HfZr₂Ni₃ in Amm2 by PET-OMat-S (machine-learned potential) -> bulk modulus 141 GPa